DFT results

Crystal & Method & Remark & Terrace migration energy for hopping, upper terrace [eV] & Energy barrier for hops parallel to the step, at its lower edge [eV] & E$_{hop}$ for descent over the step (from the upper edge) [eV] & E$_{ES}$ (hopping), descent saddle relative to terrace saddle [eV] \\
\hline
one adsorbed Al atom at a B-type step (triangular microfacet) of Al(111) with an alternating Al–W step edge & RPBE & the same calculation in r2SCAN+rVV10 missed its lab check on barriers; the added element's arrangement is assumed & 0.006 & 0.900 & 0.075 & -0.365 \\